Relaxed structures from a DFT study of these cases:
- the reaction Pb* + pyridine(g) → Pb(py)* (py = pyridine) at a top Pb atom (originally bonded to 7 F) on β-PbF2(111)
- the reaction Pb(py)* + 2 F* → Pb vacancy + PbF2(py)(g) (py = pyridine) at a top Pb atom (originally bonded to 7 F) on β-PbF2(111)
- the reaction Pb* + 2 F* → Pb vacancy + PbF2(g) at a top Pb atom (originally bonded to 7 F) on β-PbF2(111)
- the reaction Pb* + 2 F* + pyridine(g) → Pb vacancy + PbF2(py)(g) (py = pyridine) at a top Pb atom (originally bonded to 7 F) on β-PbF2(111)
- the etch reaction PbF2(s) + pyridine(g) → PbF2(py)(g) (py = pyridine) of bulk PbF2 (Fm-3m)
- a top Pb atom (originally bonded to 7 F) carrying 1 py (py = pyridine) on β-PbF2(111)

They can include metastable forms and reference structures, such as a clean host or a free molecule. Learned potentials proposed many of the starting structures, and made any amorphous part.

A slab (C5F54H5NPb27), relaxed in r2SCAN+rVV10 with the first 18 atoms held:
92
Lattice="12.4969 0 0 6.2484 10.8226 0 0 0 27.5" pbc="T T F"
F 4.166 0.001 6.001
F 8.331 0.001 6
F 12.496 0.004 6
F 2.083 3.609 6.001
F 6.249 3.609 6
F 10.413 3.61 6.001
F 4.167 7.217 6
F 8.331 7.219 6
F 12.497 7.216 6.001
Pb 4.162 2.405 6.655
Pb 8.329 2.406 6.654
Pb 12.493 2.402 6.655
Pb 6.244 6.012 6.654
Pb 10.411 6.012 6.655
Pb 14.575 6.012 6.655
Pb 8.329 9.618 6.656
Pb 12.495 9.621 6.655
Pb 16.66 9.619 6.654
F 2.081 1.206 7.548
F 10.414 1.207 7.549
F 8.335 4.81 7.547
F 6.25 1.202 7.551
F 4.165 4.815 7.55
F 12.495 4.812 7.551
F 6.244 8.42 7.55
F 10.415 8.418 7.552
F 14.58 8.419 7.553
F 4.167 2.392 9.105
F 8.325 2.407 9.11
F 12.497 2.405 9.107
F 6.264 6.005 9.111
F 10.411 6.017 9.111
F 14.566 6.009 9.112
F 8.343 9.625 9.106
F 12.48 9.63 9.107
F 16.658 9.636 9.111
Pb 2.085 1.204 10.013
Pb 6.245 1.198 10.015
Pb 10.413 1.205 10.022
Pb 4.162 4.825 10.023
Pb 8.336 4.809 10.023
Pb 12.494 4.81 10.025
Pb 6.235 8.413 10.023
Pb 10.414 8.423 10.019
Pb 14.582 8.416 10.016
F 16.658 7.218 10.773
F 8.327 0.009 10.942
F 12.491 0.026 10.925
F 6.259 3.608 10.939
F 10.432 3.6 10.939
F 14.556 3.599 10.927
F 8.335 7.206 10.942
F 12.486 7.214 10.945
F 10.415 10.821 10.942
F 2.089 1.195 12.506
F 6.242 1.195 12.509
F 10.405 1.188 12.509
F 4.126 4.736 12.491
F 8.383 4.777 12.497
F 12.51 4.83 12.512
F 10.42 8.425 12.512
F 14.54 8.44 12.502
F 6.295 8.489 12.493
Pb 0.007 0.012 13.377
Pb 4.162 0.002 13.406
Pb 8.324 0.005 13.396
Pb 2.084 3.604 13.385
Pb 6.241 3.597 13.365
Pb 10.408 3.612 13.396
Pb 8.328 7.23 13.376
Pb 12.485 7.219 13.4
Pb 16.611 7.246 13.428
F 6.264 6.002 13.759
F 4.16 2.401 14.126
F 8.337 2.403 14.082
F 12.501 2.404 14.061
F 10.418 6.012 14.082
F 14.605 6.01 14.123
F 8.329 9.626 14.141
F 12.482 9.629 14.082
F 16.669 9.609 14.105
N 4.789 6.963 16.02
H 5.837 8.73 15.965
H 3.89 5.117 16.135
C 5.871 7.696 16.295
C 4.783 5.681 16.392
C 6.99 7.18 16.935
C 5.851 5.079 17.044
H 7.848 7.815 17.12
H 5.799 4.034 17.321
C 6.981 5.843 17.309
H 7.842 5.4 17.794

A slab (C5F54H5NPb27), relaxed in r2SCAN+rVV10 with the first 18 atoms held:
92
Lattice="12.4969 0 0 6.2484 10.8226 0 0 0 27.5" pbc="T T F"
F 4.166 0.001 6.001
F 8.331 0.001 6
F 12.496 0.004 6
F 2.083 3.609 6.001
F 6.249 3.609 6
F 10.413 3.61 6.001
F 4.167 7.217 6
F 8.331 7.219 6
F 12.497 7.216 6.001
Pb 4.162 2.405 6.655
Pb 8.329 2.406 6.654
Pb 12.493 2.402 6.655
Pb 6.244 6.012 6.654
Pb 10.411 6.012 6.655
Pb 14.575 6.012 6.655
Pb 8.329 9.618 6.656
Pb 12.495 9.621 6.655
Pb 16.66 9.619 6.654
F 2.081 1.206 7.548
F 10.414 1.207 7.549
F 8.335 4.81 7.547
F 6.251 1.202 7.551
F 4.165 4.815 7.55
F 12.495 4.812 7.551
F 6.244 8.419 7.55
F 10.415 8.418 7.552
F 14.58 8.419 7.552
F 4.167 2.392 9.105
F 8.325 2.407 9.11
F 12.497 2.405 9.107
F 6.263 6.005 9.111
F 10.41 6.017 9.111
F 14.565 6.009 9.112
F 8.343 9.625 9.106
F 12.48 9.63 9.107
F 16.658 9.635 9.111
Pb 2.085 1.204 10.013
Pb 6.245 1.198 10.015
Pb 10.412 1.205 10.022
Pb 4.162 4.824 10.023
Pb 8.336 4.809 10.023
Pb 12.495 4.81 10.025
Pb 6.235 8.412 10.024
Pb 10.415 8.422 10.019
Pb 14.582 8.416 10.016
F 16.657 7.218 10.774
F 8.327 0.009 10.942
F 12.491 0.027 10.924
F 6.259 3.608 10.94
F 10.432 3.6 10.94
F 14.556 3.598 10.927
F 8.335 7.206 10.942
F 12.485 7.214 10.945
F 10.416 10.821 10.942
F 2.088 1.194 12.506
F 6.242 1.195 12.509
F 10.404 1.188 12.509
F 4.125 4.736 12.491
F 8.384 4.776 12.497
F 12.51 4.83 12.512
F 10.419 8.424 12.513
F 14.54 8.44 12.502
F 6.296 8.49 12.493
Pb 0.007 0.012 13.376
Pb 4.162 0.002 13.406
Pb 8.325 0.005 13.396
Pb 2.084 3.605 13.385
Pb 6.241 3.597 13.365
Pb 10.408 3.613 13.396
Pb 8.328 7.23 13.376
Pb 12.485 7.218 13.4
Pb 16.61 7.245 13.429
F 6.264 6.002 13.755
F 4.159 2.401 14.124
F 8.337 2.402 14.082
F 12.5 2.404 14.059
F 10.418 6.012 14.083
F 14.606 6.01 14.124
F 8.329 9.625 14.144
F 12.481 9.628 14.082
F 16.668 9.609 14.104
H 5.832 8.749 15.947
N 4.801 6.974 16.019
H 3.92 5.12 16.152
C 5.879 7.717 16.281
C 4.809 5.694 16.4
C 7.008 7.215 16.913
C 5.888 5.105 17.044
H 7.861 7.859 17.088
H 5.848 4.061 17.328
C 7.014 5.879 17.296
H 7.884 5.447 17.775

A slab (C5F54H5NPb27), relaxed in r2SCAN+rVV10 with the first 18 atoms held:
92
Lattice="12.4969 0 0 6.2484 10.8226 0 0 0 27.5" pbc="T T F"
F 4.166 0.001 6.001
F 8.331 0.001 6
F 12.496 0.004 6
F 2.083 3.609 6.001
F 6.249 3.609 6
F 10.413 3.61 6.001
F 4.167 7.217 6
F 8.331 7.219 6
F 12.497 7.216 6.001
Pb 4.162 2.405 6.655
Pb 8.329 2.406 6.654
Pb 12.493 2.402 6.655
Pb 6.244 6.012 6.654
Pb 10.411 6.012 6.655
Pb 14.575 6.012 6.655
Pb 8.329 9.618 6.656
Pb 12.495 9.621 6.655
Pb 16.66 9.619 6.654
F 2.082 1.206 7.549
F 10.413 1.206 7.549
F 8.335 4.81 7.547
F 6.25 1.202 7.551
F 4.165 4.815 7.55
F 12.495 4.813 7.551
F 6.245 8.419 7.55
F 10.415 8.418 7.552
F 14.58 8.418 7.552
F 4.168 2.394 9.106
F 8.325 2.407 9.111
F 12.496 2.404 9.107
F 6.262 6.005 9.112
F 10.409 6.016 9.112
F 14.567 6.009 9.113
F 8.343 9.624 9.107
F 12.481 9.629 9.106
F 16.658 9.633 9.111
Pb 2.084 1.203 10.015
Pb 6.244 1.197 10.016
Pb 10.412 1.205 10.023
Pb 4.162 4.823 10.022
Pb 8.337 4.808 10.022
Pb 12.495 4.809 10.026
Pb 6.235 8.413 10.024
Pb 10.415 8.423 10.018
Pb 14.582 8.416 10.016
F 16.657 7.218 10.781
F 8.327 0.009 10.943
F 12.493 0.028 10.924
F 6.259 3.607 10.943
F 10.433 3.597 10.938
F 14.554 3.597 10.928
F 8.336 7.206 10.939
F 12.485 7.214 10.945
F 10.416 10.82 10.942
F 2.091 1.193 12.507
F 6.244 1.196 12.51
F 10.405 1.186 12.51
F 4.121 4.732 12.491
F 8.394 4.778 12.496
F 12.506 4.829 12.512
F 10.417 8.428 12.512
F 14.54 8.439 12.5
F 6.292 8.496 12.492
Pb 0.008 0.008 13.379
Pb 8.324 0.007 13.398
Pb 2.084 3.603 13.387
Pb 6.238 3.594 13.365
Pb 10.41 3.611 13.396
Pb 8.332 7.225 13.37
Pb 12.487 7.217 13.401
Pb 16.609 7.243 13.422
Pb 10.408 10.821 13.407
F 6.262 6.003 13.719
F 4.161 2.404 14.131
F 8.337 2.401 14.081
F 12.5 2.403 14.062
F 10.418 6.013 14.089
F 14.6 6.01 14.116
F 8.33 9.626 14.146
F 12.482 9.628 14.082
F 16.671 9.607 14.11
H 5.806 8.751 15.935
N 4.828 6.947 16.013
H 4.004 5.066 16.147
C 5.891 7.717 16.258
C 4.883 5.664 16.378
C 7.049 7.24 16.857
C 5.993 5.098 16.988
H 7.888 7.906 17.018
C 7.103 5.901 17.221
H 5.99 4.05 17.26
H 7.996 5.489 17.675

A slab (C5F54H5NPb27), relaxed in r2SCAN+rVV10 with the first 18 atoms held:
92
Lattice="12.4969 0 0 6.2484 10.8226 0 0 0 27.5" pbc="T T F"
F 4.166 0.001 6.001
F 8.331 0.001 6
F 12.496 0.004 6
F 2.083 3.609 6.001
F 6.249 3.609 6
F 10.413 3.61 6.001
F 4.167 7.217 6
F 8.331 7.219 6
F 12.497 7.216 6.001
Pb 4.162 2.405 6.655
Pb 8.329 2.406 6.654
Pb 12.493 2.402 6.655
Pb 6.244 6.012 6.654
Pb 10.411 6.012 6.655
Pb 14.575 6.012 6.655
Pb 8.329 9.618 6.656
Pb 12.495 9.621 6.655
Pb 16.66 9.619 6.654
F 2.081 1.206 7.547
F 8.334 4.81 7.549
F 6.252 1.203 7.551
F 10.414 1.207 7.55
F 4.166 4.816 7.55
F 12.494 4.811 7.551
F 6.243 8.418 7.551
F 10.414 8.417 7.552
F 14.582 8.418 7.552
F 4.168 2.39 9.103
F 8.328 2.405 9.11
F 12.498 2.404 9.108
F 6.267 6.002 9.111
F 10.411 6.017 9.111
F 14.559 6.005 9.112
F 8.346 9.628 9.103
F 12.474 9.631 9.104
F 16.657 9.642 9.111
Pb 2.082 1.201 10.012
Pb 6.243 1.2 10.019
Pb 10.409 1.205 10.022
Pb 4.165 4.823 10.019
Pb 8.334 4.81 10.023
Pb 12.495 4.811 10.023
Pb 6.235 8.411 10.019
Pb 10.416 8.422 10.019
Pb 14.586 8.415 10.017
F 16.657 7.219 10.729
F 4.168 0 10.944
F 8.329 0.011 10.944
F 12.494 0.022 10.927
F 6.26 3.608 10.941
F 10.423 3.602 10.949
F 14.56 3.601 10.928
F 8.336 7.204 10.943
F 12.483 7.211 10.945
F 2.086 1.197 12.506
F 6.244 1.195 12.515
F 10.406 1.181 12.513
F 4.147 4.743 12.494
F 8.355 4.795 12.507
F 12.513 4.826 12.513
F 10.423 8.427 12.517
F 14.54 8.439 12.503
F 6.299 8.467 12.495
Pb 0.011 0.007 13.376
Pb 4.166 0 13.405
Pb 8.326 0.007 13.396
Pb 2.084 3.601 13.378
Pb 6.238 3.607 13.379
Pb 10.408 3.613 13.393
Pb 8.321 7.226 13.381
Pb 12.484 7.22 13.397
Pb 16.614 7.241 13.439
F 6.264 6.005 13.927
F 4.159 2.405 14.13
F 8.335 2.401 14.068
F 12.5 2.403 14.058
F 10.42 6.01 14.067
F 14.61 6.004 14.126
F 8.328 9.628 14.131
F 12.482 9.629 14.085
F 16.676 9.6 14.123
N 4.557 7.01 16.015
H 3.633 5.177 16.066
H 5.597 8.778 16.051
C 4.457 5.758 16.468
C 5.558 7.773 16.459
C 5.354 5.217 17.377
C 6.502 7.317 17.367
H 5.238 4.194 17.71
H 7.302 7.969 17.691
C 6.4 6.011 17.828
H 7.129 5.616 18.525

A molecule (C5F2H5NPb), relaxed in r2SCAN+rVV10:
14
C5F2H5NPb
Pb -2.373 -2.147 -0.374
F -2.525 -1.084 -2.156
F -3.313 -0.697 0.759
N -0.379 -0.722 -0.07
C -0.291 0.338 -0.881
C 0.689 1.304 -0.711
C 1.596 1.166 0.329
C 1.496 0.066 1.17
C 0.49 -0.855 0.935
H -1.036 0.378 -1.669
H 0.73 2.149 -1.385
H 2.37 1.907 0.486
H 2.18 -0.078 1.996
H 0.366 -1.726 1.57
